Simulation summary

When Hf on Al's site next to Y on Al's site in wurtzite AlN (space group P63mc) (charge -1, spin 1, about Cs symmetry, nucleus: N with 2 Al at 1.80 Å, 1 Hf at 2.12 Å and 1 Y at 2.20 Å, 2.12 Å from the atom with the most spin) is calculated with PBEsol on HSE06 geometries, the ¹⁴N Fermi contact hyperfine constant is -0.78 MHz, the nitrogen-14 anisotropic hyperfine parameter (A∥ − a)/2 is -0.81 MHz, the CQ(¹⁴N) is -0.90 MHz and the local spin population from Voronoi analysis is 0.116 electrons.